When La2Ru2PbSi [P4mm] is calculated with DFT (PBEsol), the formation energy from the elements is -0.49 eV per atom.
We ran PET-OMat-S+D3(BJ) (machine-learned potential) on BiSbSeTe2 [R3m] and found that its formation energy from the elements is -0.23 eV per atom.
We ran hybrid DFT (HSE06) on Cu2PbSe2Te [Imm2] (remark: doubtful: it includes the strain energy of another functional's geometry) and found that its formation energy from the elements is -0.21 eV per atom.
We ran BEEF-vdW on UNiSb2 [P4/nmm] (remark: not the ground state) and found that its formation energy from the elements is -0.41 eV per atom.